[RPBE] Zr₂Si (No. 140), off-center Cl on the Zr site (remark: not checked against measurements): relative formation energy of Cl (most stable site = 0) under extreme Zr-rich conditions, at which a native defect forms at no energy cost = 4.74 eV, relative formation energy of Cl (most stable site = 0) under extreme Si-rich conditions, at which a native defect forms at no energy cost = 0.00 eV, defect formation energy relative to the lowest-energy Cl site, with chemical potentials halfway between their extremes = 1.99 eV
[rev-vdW-DF2] reaction Mo(N(CH3)2)2* → Mo(N(CH3)2)* + N(CH3)2* on Mo/N-terminated β-Mo2N(001) (remark: this method missed its lab check; the saddle has no imaginary mode on a rigid slab; an earlier saddle may be higher): E_a from the adsorbed reactant = 1.11 eV
[r2SCAN ΔSCF on r2SCAN+rVV10 geometries] Mo(110), with half a layer of O in threefold hollows (2×1), C atom (in C2H5; bonded to 3 H and C) of reacted ZnEt2 (split into C2H5Zn (on Mo) and C2H5 (on Mo)), coverage 0.89 per nm² (remark: not checked against measurements; other products may be lower): ΔE_B(C 1s) relative to C bonded to 3 H and C in ZnEt2(g), after adding the adsorbate-free surface's work function Φ = -1.18 eV, initial-state part of the C 1s shift (relative to C bonded to 3 H and C in gaseous ZnEt2, after adding the adsorbate-free surface's work function) = 1.11 eV, final-state (screening) part of the C 1s shift (relative to C bonded to 3 H and C in gaseous ZnEt2, after adding the adsorbate-free surface's work function) = -2.29 eV
[transition-state theory on CCSD(T)//PBE0-D3(BJ)] the gas-phase reaction PH2(NCO) → PH + HNCO (remark: not checked against measurements; the products need a change of spin): common logarithm of the unimolecular rate coefficient in the high-pressure limit (s⁻¹), 200 °C = -16.5, common logarithm of the unimolecular rate coefficient in the high-pressure limit (s⁻¹), 300 °C = -11.2, common logarithm of the unimolecular rate coefficient in the high-pressure limit (s⁻¹), 400 °C = -7.5
[HSE06] baddeleyite-type hafnium oxide, Tc substitutional on Hf, N↑ − N↓ equivalent to 3 μB at q = 0 and 2 μB at q = -1: E(0/-) - E_VBM = 3.90 eV, E_CBM - E(0/-) = 1.81 eV
[LAK ΔSCF on r2SCAN geometries] low-density amorphous InGaZnO₄ (4.75 g/cm³), In atom (with a share of the trapped electrons; neighbours O at 2.13, 2.14, 2.18 and 2.19 Å; nearest metal Ga at 2.66 Å; 2.27 Å from the defect) at an O vacancy holding one H (charge -1; as H on metal; the missing O was bonded to 1 In and 2 Ga; nearest metals Ga at 1.6 Å, Ga at 1.8 Å, In at 2.3 Å, Zn at 3.2 Å and Zn at 3.2 Å) (remark: not checked against measurements; a learned potential made the glass; metals trap two of the electrons, and in HSE06 such forms are almost never as stable as charge +1; without the cell's charged background, about 0.2 eV higher per unit of positive charge): In 3d chemical shift in binding energy, referenced to the average of all In sites in the defect-free film = -0.17 eV
[r2SCAN] V_O defect in the interface region of a-SiO₂ on a-InGaZnO₄, interface model 2, mixed In/Zn coordination (1 In, 2 Zn), 1.2 Å inside a-InGaZnO₄ from interface 1 (remark: one site in one model; a metastable level in HSE06; the glass itself may hold the carrier; the same calculation in HSE06 missed its lab check): (+1/0) charge transition level above the VBM of amorphous InGaZnO₄ = 1.29 eV
[r2SCAN] a-InGaO (In:Ga = 3:1), Ga atom (bonded to 4 O; 2.75 Å from the defect) at an O vacancy holding one H (charge -1; as H on metal; the missing O was bonded to 1 In and 2 Ga; nearest metals Ga at 1.7 Å, Ga at 1.9 Å, In at 2.0 Å, In at 3.2 Å and Ga at 3.2 Å) (remark: such values missed their lab check; a learned potential made the glass; it may ionize in a larger cell; metals trap two of the electrons, and in HSE06 such forms are almost never as stable as charge +1): ⁷¹Ga QCC (C_Q) = 19.8 MHz, asymmetry parameter η of the electric field gradient tensor = 0.59
[LAK + Boltzmann transport with a constant mean free path] CuSe2 (Pa-3), r2SCAN structure (remark: the same calculation in r2SCAN missed its lab check): ordinary Hall coefficient R_0 in the weak-field limit at 295 K (negative for electron-like carriers) = 2.09 ×10⁻¹⁰ m³/C
[r2SCAN] Σ67 (337)[1-10] symmetric tilt grain boundary in fcc Cu (remark: a lower structure may exist; may depend on the cell's size): shortest Cu–Cu interatomic distance = 2.36 angstrom
[r2SCAN-D4//ωB97X-D3(BJ)] gas-phase dissociative ionization e⁻ + SnEt3Cl → SnEt3 + Cl⁺ + 2 e⁻ (remark: not checked against measurements): thermochemical reaction threshold ΔE(0 K) = 17.25 eV
[CCSD(T)//ωB97X-D3(BJ)] the gas-phase dissociative ionization e⁻ + SnH3(SH) → SnH2(SH) + H⁺ + 2 e⁻ (remark: not checked against measurements): thermochemical reaction threshold ΔE(0 K) = 16.72 eV
[PBE0-D3(BJ)/SMD//B3LYP-D4] the aqueous cleavage of the Ta-O bond of TaO(OH)2-OTaO(OH)2 (a cluster model of Ta2O5) by F⁻, 3 further explicit waters, etchant at 1 mol/L, a path on which the metal first binds the new group (remark: this method missed its lab check; includes the metal's uptake of water; the metal may hold too few waters; forms with a further bridge, which can be much lower, were left out): G_rel of the reactant complex (RC) at 25 °C, with the infinitely separated reactants set to zero = -41.7 kJ mol⁻¹, first transition-state free energy referenced to the reactants at infinite separation (tantalum–fluorine bond formation, 25 °C) = -21.6 kJ mol⁻¹, ΔG(separated reactants → intermediate) at 25 °C, with the bond still intact and a new ligand other than water on the metal = -73.3 kJ mol⁻¹, G_rel(TS2) at 25 °C (Ta–O bond rupture, isolated reactants = 0) = -20.9 kJ mol⁻¹, ΔG_PC relative to isolated reactants (T = 25 °C) = -49.9 kJ mol⁻¹
[r2SCAN ΔSCF on r2SCAN+rVV10 geometries] bare (0001)-oriented ruthenium surface, Al atom (in CH3Al; bonded to C, and to 3 Ru of the surface) of reacted AlHMe2 (split into CH4Al (on Ru) and CH3 (on Ru)), areal coverage of 0.99 per square nanometer (remark: its lab check passed, but had no case like this; its calibration, in a metal, may not carry over; other products may be lower): binding energy E_b of the aluminum 2p3/2 level with respect to the Fermi energy after calibration to one experimental line = 72.20 eV
[LC-ωPBE-D3(BJ)/SMD//B3LYP-D4 with no outer waters] reaction of aqueous B(OH)₃ with C₃H₄O₄ to form B(C₃H₃O₄)(OH)₂(H₂O), ligand, in any protonation state: malonate (remark: not checked against measurements, and ωB97M-V/SMD's mean absolute error on binding constants is 8.1 log units): decimal logarithm of the equilibrium constant K at 25 °C = -8.6
[transition-state theory on optB88-vdW//r2SCAN+rVV10] methylated amorphous SiO2 (a model of SiOCH), with 2.8 Si-CH3 and 1.4 OH per nm², reaction O-H* + Hf(NO3)4 → O-Hf(NO3)3* + HNO3, 1.45 nm² cell, gas at 10 Pa (remark: r2SCAN+rVV10 missed its lab check on sticking probabilities; one patch of a glass that a learned potential made; other bonds change too; the product isn't quite the equation's; the saddle covers only an earlier part of the step; the slab may have a lower form): log10 of the net turnover frequency in s⁻¹ at 150 °C, neglecting competing reactions = 4.1, log10 of the net turnover frequency in s⁻¹ at 250 °C, neglecting competing reactions = 3.6, log10 of the net turnover frequency in s⁻¹ at 350 °C, neglecting competing reactions = 2.7, log10 of the net turnover frequency in s⁻¹ at 450 °C, neglecting competing reactions = 1.9